Simulation summary

Crystal  System  Theory  Remark  Result
amorphous In-Ga-Zn oxide (In:Ga:Zn = 1:1:2)  Zn atom (bonded to 4 O at 1.88 to 2.17 Å), defect-free, quenched sample 3  LAK on r2SCAN geometries  such values missed their lab check; a learned potential made the glass  electric quadrupole interaction constant C_Q(⁶⁷Zn) 31.3 MHz
a-InGaZnO$_4$ obtained at a quenching rate of 270 K ps⁻¹  Zn atom (bonded to 4 O; 4.00 Å from the defect) at an O vacancy holding two H (charge 0; as two H on metals; the missing O was bonded to 1 In, 1 Ga and 2 Zn; nearest metals Ga at 1.8 Å, Zn at 2.0 Å, In at 2.2 Å, Zn at 2.3 Å and In at 3.6 Å)  HSE06 on r2SCAN geometries  such values missed their lab check; a learned potential made the glass  electric quadrupole interaction constant C_Q(⁶⁷Zn) 21.1 MHz
amorphous InGaZnO_x (In/Ga/Zn molar ratio 1/3/2)  Zn atom (with a share of the trapped electrons; neighbours O at 1.94 and 1.98 Å; nearest metal Ga at 2.43 Å; 1.22 Å from the defect) at an O vacancy holding one H (charge -1; as H on metal; the missing O was bonded to 2 Ga and 1 Zn; nearest metals Zn at 1.2 Å, Ga at 1.8 Å, Ga at 2.2 Å, Zn at 3.1 Å and Zn at 3.6 Å)  HSE06 on r2SCAN geometries  such values missed their lab check; a learned potential made the glass; metals trap two of the electrons, and in HSE06 such forms are almost never as stable as charge +1; includes a lasting rearrangement of the glass  electric quadrupole interaction constant C_Q(⁶⁷Zn) 45.9 MHz; quadrupolar asymmetry 0.27
amorphous indium zinc oxide with an atomic In:Zn ratio of 1:3  Zn atom (bonded to 4 O; 3.69 Å from the defect) at an O vacancy (charge +2; the missing O was bonded to 1 In and 3 Zn; nearest metals In at 2.1 Å, Zn at 2.3 Å, Zn at 2.7 Å, Zn at 3.1 Å and Zn at 3.2 Å)  LAK on r2SCAN geometries  such values missed their lab check; a learned potential made the glass  electric quadrupole interaction constant C_Q(⁶⁷Zn) 24.8 MHz
amorphous In-Ga-Zn oxide (In:Ga:Zn = 4:2:3)  Zn atom (bonded to 4 O at 1.87 to 2.03 Å), defect-free, quenched sample 3  HSE06 on r2SCAN geometries  such values missed their lab check; a learned potential made the glass  electric quadrupole interaction constant C_Q(⁶⁷Zn) -17.9 MHz
amorphous In-Ga-Zn oxide (In:Ga:Zn = 1:1:4)  Zn atom (neighbours O at 1.89, 1.90 and 1.95 Å; nearest metal Zn at 3.11 Å; 2.48 Å from the defect) at an O vacancy (charge +2; the missing O was bonded to 1 In and 3 Zn; nearest metals In at 1.6 Å, Zn at 2.5 Å, Zn at 2.5 Å, Zn at 2.7 Å and Ga at 3.0 Å)  r2SCAN  such values missed their lab check; a learned potential made the glass  electric quadrupole interaction constant C_Q(⁶⁷Zn) 49.9 MHz; quadrupolar asymmetry 0.15
amorphous InGaZnO_x (In/Ga/Zn molar ratio 1/3/6)  Zn atom (neighbours O at 1.85, 1.90 and 1.91 Å; nearest metal Zn at 2.97 Å; 2.32 Å from the defect) at an O vacancy (charge +2; the missing O was bonded to 1 In, 2 Ga and 1 Zn; nearest metals Zn at 2.3 Å, In at 2.6 Å, Ga at 2.8 Å, Ga at 2.9 Å and Ga at 3.1 Å)  HSE06 on r2SCAN geometries  such values missed their lab check; a learned potential made the glass  electric quadrupole interaction constant C_Q(⁶⁷Zn) 58.2 MHz; quadrupolar asymmetry 0.15
amorphous InGaZnO_x (In/Ga/Zn molar ratio 2/1/2)  Zn atom (bonded to 4 O at 1.93 to 2.00 Å), defect-free, quenched sample 2  LAK on r2SCAN geometries  such values missed their lab check; a learned potential made the glass  electric quadrupole interaction constant C_Q(⁶⁷Zn) -8.4 MHz
amorphous gallium zinc oxide with an atomic Ga:Zn ratio of 1:5  Zn atom (bonded to 3 O and 1 H; to 4 O without the defect; 2.12 Å from the defect) at an O vacancy holding one H (charge +1; as H on metal; the missing O was bonded to 1 Ga and 3 Zn; nearest metals Zn at 1.5 Å, Zn at 2.1 Å, Zn at 2.1 Å, Ga at 2.4 Å and Zn at 3.4 Å)  r2SCAN  such values missed their lab check; a learned potential made the glass  electric quadrupole interaction constant C_Q(⁶⁷Zn) 41.2 MHz; quadrupolar asymmetry 0.30
amorphous InGaZnO_x (In/Ga/Zn molar ratio 2/1/1)  Zn atom (bonded to 4 O; 3.62 Å from the defect) at an O vacancy holding one H (charge +1; as H on metal; the missing O was bonded to 1 In, 1 Ga and 1 Zn; nearest metals Zn at 1.7 Å, In at 2.1 Å, Ga at 2.5 Å, Ga at 3.0 Å and Zn at 3.6 Å)  HSE06 on r2SCAN geometries  such values missed their lab check; a learned potential made the glass; includes a lasting rearrangement of the glass  electric quadrupole interaction constant C_Q(⁶⁷Zn) -29.2 MHz
amorphous indium zinc oxide with an atomic In:Zn ratio of 1:5  Zn atom (bonded to 4 O; 2.84 Å from the defect) at interstitial H (charge -1; as H on metal; nearest metals Zn at 1.6 Å, Zn at 1.7 Å, Zn at 2.7 Å, Zn at 2.8 Å and In at 2.8 Å)  r2SCAN  such values missed their lab check; a learned potential made the glass; usually not the lowest form at this charge  electric quadrupole interaction constant C_Q(⁶⁷Zn) -10.8 MHz; quadrupolar asymmetry 0.76
amorphous InGaZnO_x (In/Ga/Zn molar ratio 2/3/1)  Zn atom (bonded to 5 O at 1.95 to 2.28 Å), defect-free, quenched sample 1  r2SCAN  such values missed their lab check; a learned potential made the glass; the sign means little, as η is near 1  electric quadrupole interaction constant C_Q(⁶⁷Zn) 17.8 MHz; quadrupolar asymmetry 0.91